Simulation summary

r2SCAN+rVV10 gives Li<sub>2</sub>PbPuCl<sub>8</sub> (P-1) a site moments (Pu) of 3.85 μB. DFT-r2SCAN predicts that CeCu2Al3 (P6/mmm) has a site moments (Ce) of 0.92 μB.